Calculated properties

With WC, we obtain for monoclinic VMo2S4 (C2/m, No. 12) a net moment of 0.32 μB per atom.
Calculations on tetragonal HfFe2B2 (I4/mmm, No. 139) with mBEEF yield a net moment of 0.00 μB per atom.
With r²SCAN, we obtain for hexagonal CaMnPH (P6_3mc, No. 186) (remark: not the ground state; doubtful: it relaxed to a cell whose proportions differ from the given one's by over 8%) a net moment of 1.25 μB per atom.
Calculations on tetragonal Fe3CoPtNi (P4mm, No. 99) with r²SCAN yield a net moment of 1.96 μB per atom.
With HSE12s, we obtain for monoclinic MnAuSe4 (P2/m, No. 10) (up-up-down spin configuration) a net moment of 0.20 μB per atom.
Calculations on orthorhombic Rh7Ni5 (Pmm2, No. 25) with N12 yield a net moment of 0.28 μB per atom.
Calculations on orthorhombic Li2CoInF7 (Ima2, No. 46) with r²SCAN yield a net moment of 0.00 μB per atom.
With r²SCAN, we obtain for tetragonal CoNiCu (I4mm, No. 107) a net moment of 0.81 μB per atom.
Calculations on tetragonal V2Al (I4/mcm, No. 140) with SOGGA yield a net moment of 0.18 μB per atom.
With PBEsol, we obtain for monoclinic MnIrZn4 (C2/m, No. 12) (+1.5% [100] uniaxial strain) a net moment of 0.00 μB per atom.
With HSE06, we obtain for monoclinic Mg5CoS6 (C2/m, No. 12) a net moment of 0.25 μB per atom.
With r²SCAN, we obtain for monoclinic ordered VPtS3Te0.5Se0.5 (Cm, No. 8) a net moment of 0.19 μB per atom.
With AM05, we obtain for orthorhombic FePtCu (Imm2, No. 44) (up-up-down spin configuration) a net moment of 0.35 μB per atom.
Calculations on tetragonal Ba4CuO5 (I4/m, No. 87) with HSE06 yield a net moment of 0.10 μB per atom.
Calculations on PuGa3 (Pm-3m) with PBEsol+SOC yield a net moment of 0.00 μB per atom.
Calculations on tetragonal Nb3WFe2 (P4/mmm, No. 123) (FM) with r²SCAN+SOC yield a net moment of 0.41 μB per atom.
Calculations on Pt2Ni (Immm) (spins alternating (001) planes) with PBEsol yield a net moment of 0.00 μB per atom.
With vdW-DF2, we obtain for hexagonal Mo3VS8 (P-6m2, No. 187) ((0001) biaxial strain, ε = +0.75%) a net moment of 0.08 μB per atom.
With r²SCAN, we obtain for tetragonal Fe7Ge (I4/mmm, No. 139) a net moment of 2.32 μB per atom.
With HSE06, we obtain for tetragonal Fe8Li3ZnGe4 (I4/mmm, No. 139) (remark: doubtful: the cell isn't fully relaxed) a net moment of 1.53 μB per atom.
Calculations on tetragonal GdHgAsO (P4/nmm, No. 129) with LDA+U+SOC yield a net moment of 1.74 μB per atom.
Calculations on rhombohedral RbCeS2 (R-3m, No. 166) with LDA (VWN) yield a net moment of 0.25 μB per atom.
With r²SCAN, we obtain for tetragonal Cs2NaVClF5 (I4mm, No. 107) (opposite spins on successive (001) layers) a net moment of 0.00 μB per atom.
With TM, we obtain for CrHfF6 (R-3) a net moment of 0.50 μB per atom.
With PBEsol, we obtain for tetragonal MnGe2 (I4/mcm, No. 140) a net moment of 0.45 μB per atom.
With r²SCAN, we obtain for tetragonal Ta5VPd2 (P-4m2, No. 115) a net moment of 0.10 μB per atom.
With HSEsol, we obtain for TmTlTe2 (R-3m) (remark: not the ground state) a net moment of 0.50 μB per atom.
When ScCo2Ga (Fm-3m) is measured, the saturation moment per atom is 0.125 μB (at 4.2 or 5 K). Calculations on orthorhombic ScCo2Ga (Cmcm, No. 63) with HSE12s yield a net moment of 0.64 μB per atom.
With WC, we obtain for Co3Ni4 (R3) (+1.5% shear strain between [1-100] and [0001]) a net moment of 1.06 μB per atom.
With mTASK, we obtain for HfFe2Pd9 (P4/mmm) (+2% biaxial strain in the (110) plane, other dimensions held) a net moment of 0.77 μB per atom.
With HSE03, we obtain for tetragonal ScMnAsO (P4/nmm, No. 129) (two-up, two-down spin sequence) a net moment of 0.04 μB per atom.
With r²SCAN, we obtain for TaTiCoIn (P4mm) a net moment of 0.27 μB per atom.